1. Na$_2$SO$_4$-V, substitutional Cl impurity at the O site, 1 in 16: DFT (LDA) total magnetization of the cell 1 Bohr magnetons, largest local magnetic moment (spin contribution) 0.381 Bohr magnetons